| crystal | symmetry | case | theory | remark | result |
|---|---|---|---|---|---|
| a shorted capacitor of wurtzite AlN (0001) between RuAl(110) electrodes | - | 8 cation planes thick, CsCl-type RuAl strained to fit the film, abrupt single-domain model, polarized from bottom to top, with one N moved from the film's outermost layer into the electrode at the top interface, one per 83 Å², neutral cell | RPBE on r2SCAN+rVV10 geometries | not checked against measurements; the electrode is strained by up to 6.2%; an electrode reconstructed | energy to move that N into the electrode 2.62 eV |
| Ir in place of one Al atom 2.8 Å below the Al-terminated RuAl(100) surface | - | - | rev-vdW-DF2 | - | height of Ir above the clean surface's top atoms -2.82 Å; displacement of Ir from the lattice site 0.00 Å; distance from Ir to the nearest Ru 2.60 Å; distance from Ir to the nearest Al 2.83 Å; Bader charge of Ir -0.56 e; largest displacement of a host atom 0.06 Å |
| aqueous Si–N hydrolysis of the Si(NH₂)₂(OH)-NHSiH₃ cluster model of SiN_x with water as the attacking species | - | 2 further explicit waters, in pure water, associative path | ωB97M-V/SMD//B3LYP-D4 | this method missed its lab check | Gibbs energy of the reactant complex relative to the separated reactants (25 °C) 14.9 kJ/mol; Gibbs energy of the first transition state relative to the separated reactants (Si-O forms and 2 H transfers, 25 °C) 64.6 kJ/mol; Gibbs energy of the first intermediate relative to the separated reactants (adduct, 25 °C) -3.6 kJ/mol; Gibbs energy of the second transition state relative to the separated reactants (H transfer, 25 °C) 37.5 kJ/mol; Gibbs energy of the second intermediate relative to the separated reactants (adduct, 25 °C) 36.8 kJ/mol; Gibbs energy of the third intermediate relative to the separated reactants (adduct, 25 °C) 18.8 kJ/mol |
| Ag on N's site in free-standing monolayer h-BN | - | - | dielectric-dependent range-separated hybrid r2SCAN | the conduction band edge is a weakly bound state; such values missed their lab check | transition level below conduction band (+2/+1) 7.14 eV; transition level below conduction band (+1/0) 5.04 eV; transition level below conduction band (0/-1) 1.29 eV |
| reaction TiCpCl3* → Ti(cyclo[CCHCHCHCH])Cl3* + H* on Al-terminated Al3Ti(110) precovered with 2.9 CH3CH(CH2)CH3 per nm² | - | 1.4 nm² cell | harmonic transition-state theory on rev-vdW-DF2 | this method missed its lab check on clean surfaces' barriers; the layer rearranges into a higher form than its reference, and a lower one may exist; the search may have missed a lower arrangement of the layer; any barrier to entering the layer is left out; may be too fast, as any rise to the separated fragments isn't counted | log10 of the reaction probability per collision from the gas (300 °C, if the layer doesn't block it) -6.0 |
| MgO | - | (Ti_Mg + B_Mg) complex, charge -1, spin 1, about Cs symmetry, nucleus: O with 5 Mg at 1.96 to 2.06 Å, 4.79 Å from the atom with the most spin | HSE06 | - | principal ¹⁷O hyperfine value (smallest in size) -21.4 MHz; principal ¹⁷O hyperfine value (middle in size) -21.5 MHz; principal ¹⁷O hyperfine value (largest in size) -31.8 MHz; core-polarization part of the isotropic ¹⁷O hyperfine coupling 2.41 MHz |
| non-crystalline In–Ga–Zn oxide with [In]:[Ga]:[Zn] = 1:3:2 | - | Ga atom (bonded to 4 O; 3.96 Å from the defect) at an O vacancy holding one H (charge +1; as H on metal; the missing O was bonded to 2 Ga and 1 Zn; nearest metals Ga at 1.8 Å, Zn at 2.0 Å, Ga at 2.8 Å, Zn at 3.3 Å and Ga at 3.5 Å) | LAK on r2SCAN geometries | such values missed their lab check; a learned potential made the glass; includes a lasting rearrangement of the glass | quadrupole coupling C_Q of ⁷¹Ga 16.3 MHz |
| Nd-substituted polar orthorhombic ZrO₂ with Nd on 6.25% of cation sites and 1.56% of the O sites vacant to compensate it | - | (001) film at +2% biaxial strain, one quasi-random Zr30Nd2O63 cell, uniform polarization reversal through the tetragonal structure | r2SCAN+rVV10 | not checked against measurements; the band's highest image may be no saddle; the tetragonal structure is distorted | switching barrier 36.0 meV per formula unit |
| GaAlAs2 (P-4m2) with O on 6.25% of the As sites (1.4×10²¹ cm⁻³) | - | ordered alloy, periodic array of neutral dopants, at the undoped r2SCAN lattice, site symmetry mm2, no spin-orbit coupling | r2SCAN | not checked against measurements; another form is close in energy, and other methods may prefer it | calculated mean energy of the majority-spin impurity band in the gap (above the valence band edge) 0.89 eV; calculated bottom of the majority-spin impurity band in the gap (above the valence band edge) 0.46 eV; calculated top of the majority-spin impurity band in the gap (above the valence band edge) 1.01 eV; filling of the majority-spin impurity band in the gap 99 %; share on O of the majority-spin impurity band in the gap 8 %; share on O's neighbors of the majority-spin impurity band in the gap 41 % |
| cleavage of SiH₄* into SiH₃* + H* on a tetragonal MoSi₂(112) slab terminated by Si and pre-covered by 9.7 CO per nm² | - | 1.24 nm² cell | harmonic transition-state theory on r2SCAN+rVV10//rev-vdW-DF2 | the same calculation in rev-vdW-DF2 missed its lab check on clean surfaces' barriers; the layer has a lower arrangement that the search missed; the surface itself rearranges; may include a further rebuilding of the surface | log10 of the reaction probability per collision from the gas (300 °C, if the layer doesn't block it) -28.5 |
| zinc blende ZnO with Zr on 2.08% of the cation sites and compensating vacancies on 2.08% of the cation sites | - | stress-free, one quasi-random Zn46ZrO48 cell | r2SCAN+rVV10 | the same calculation in HSE06 missed its lab check | calculated band gap (counting any defect levels) 1.08 eV |
| HfZrO4 | Pc | La on Hf's site next to N on O's site, polar orthorhombic phase, Hf and Zr in alternate (001) planes, charge 0, at a 4-fold site of O, C1 symmetry, local vibrational mode: the only one, mainly a stretch of O-N | r2SCAN | its lab check passed, but had no case like this; may lie within the host's longitudinal optical band | isotope shift of the harmonic wavenumber (¹⁵N in place of ¹⁴N at the defect's N) -12.9 cm-1; isotope shift of the harmonic wavenumber (¹⁸O in place of ¹⁶O at an O 1.52 Å from the defect's N) -18.8 cm-1 |
| unsupported 6-cation-layer HfO₂ (001) slab cleaved from the antipolar Pbca phase | - | indexed on a 10.0 × 5.2 × 5.0 Å cell, at +1.5% biaxial strain, bare | r2SCAN on r2SCAN+rVV10 geometries | not checked against measurements; it may have no barrier to the lower form; only metastable | surface energy (mean of both faces, relative to the equally strained crystal) 1.94 J/m²; energy relative to the bulk monoclinic (P21/c) phase without strain 603.3 meV per cation; magnitude of the difference between its faces' vacuum levels 0.00 eV |
| reaction Ni(tmeda)Cl2* → Ni(CH3N(CH2)CH2CH2N(CH3)CH3)Cl2* + H* on Ni/Si-terminated NiSi(111) precovered with 2.6 H per nm² | - | 1.54 nm² cell, tmeda: tetramethylethylenediamine | harmonic transition-state theory on RPBE//rev-vdW-DF2 | only an estimate, as no saddle converged; may be too fast, as any rise to the separated fragments isn't counted; may be bound too weakly, as this method favours another spin | log10 of the reaction probability per collision from the gas (300 °C, if the layer doesn't block it) -23.7 |
| lone lead atom on a free-standing one-layer GaS membrane with one missing S atom in the top face | - | where it lands from above, in a periodic sheet of 63 atoms | HSE06+rVV10 on r2SCAN+rVV10 geometries | - | highest filled level relative to the vacuum (on the atom's side) -5.63 eV; lowest empty level relative to the vacuum (on the atom's side) -4.42 eV |
| Er-substituted polar orthorhombic HfO₂ with Er on 6.25% of cation sites and 1.56% of the O sites vacant to compensate it | - | (111) film at +2% biaxial strain, one quasi-random Hf30Er2O63 cell, uniform polarization reversal with the polar and spacer layers swapping roles | r2SCAN | not checked against measurements | energy of the reversed state relative to the start, with the dopants left in place 7.0 meV per formula unit; spontaneous polarization (half the charge switched along c) 40.6 μC/cm² |
| amorphous InGaZnO4 with 6.9 OH per nm² | - | band of the Ga-O stretch of OH bonded to Ga (the lower in wavenumber of 2 such; one mode per cell) at the reacting site before the step O-ZrCl3* + H2O → O-ZrCl2(OH)* + HCl (earlier: ZrCl4 binds at O-H and loses Cl as HCl), 1.2 nm² cell | PBEsol | not checked against measurements; one small patch, and a learned potential made the glass; other bonds also changed, which the equation doesn't show | infrared intensity (per cell, field normal to the surface) 1.5 km/mol |
| Mo–N bond cleavage in MoO₂(OH)-NHMoO₂OH (a cluster model of an oxidized molybdenum nitride surface) by H₃PO₄ in aqueous solution | - | 3 further explicit waters, etchant at 1 mol/L, a path on which the metal first binds the new group | ωB97M-V/C-PCM//B3LYP-D4 | this method missed its lab check; rough, as its top isn't a saddle; the metal has fewer neighbors than in many solids, so may react far more easily than its film; the metal may hold too few waters; ωB97M-V's barriers on metals are below measured ones; forms with a further bridge, which can be much lower, were left out | Gibbs energy barrier at 25 °C (largest rise from the reactants or any minimum reached first) 33.5 kJ/mol; log10 of the Eyring rate per bond in s⁻¹ (25 °C, 1 mol/L of etchant) 6.9 |
| Bi_6/β-Mo₂N(001) (bare surface) | - | lowest flat-lying form | PBEsol | - | shortest Bi-Bi distance within the cluster 2.98 Å; shortest distance to a surface Mo atom 2.91 Å; net Bader charge on the cluster -0.70 e; net Hirshfeld spin moment on the cluster 0.0 μB; adhesion energy against the free cluster frozen in this shape (positive if bound) 17.83 eV |
| fluorinated h-La₂O₃(0001) with F, rearranged, at 5.0 adsorbed HF per nm² | - | reaction HF(g) → HF(surface, split or whole), 1.20 nm² cell | r2SCAN+rVV10 | not checked against measurements; a rebuilt layer, which a real surface needn't reach | mean reaction energy (from zero up to this coverage) -1.78 eV; mean reaction energy (from 3.3 per nm² up to this coverage) -2.06 eV |
| IrAl | Pm-3m | vacancy-mediated migration of Rh, on Ir's site, paired with a vacancy of Ir | RPBE on r2SCAN geometries | not checked against measurements | solute-vacancy binding energy (positive if they attract) 0.00 eV |
| Bi at the Σ13 (431)[-111] symmetric tilt grain boundary in bcc Mo | - | one solute atom per 1.01 nm² | PBEsol | the same calculation in r2SCAN missed its lab check | segregation energy from a substitutional site in bulk Mo (negative if bound) (most stable site) -1.33 eV |
| bare Ru(0001) | - | Cl atom (bonded to Al, and to Ru of the surface; one of 2 alike) of intact adsorbed AlMeCl2, coverage 0.99 per nm² | PBEsol ΔSCF on r2SCAN+rVV10 geometries | its lab check passed, but had no case like this; at best metastable, as a reacted form is lower | core-level Cl 2p3/2 binding energy (from the Fermi level, calibrated to one measured line) 198.67 eV |
| InP | - | Y_In center, in its lowest form at each charge | DD-r2SCAN | - | relaxation volume (charge 0) 11.4 Å³; slope of the formation energy with tensile biaxial strain in the (001) plane (charge 0) -46 meV/%; slope of the formation energy with tensile strain under uniaxial stress along [110] (charge 0) -23 meV/% |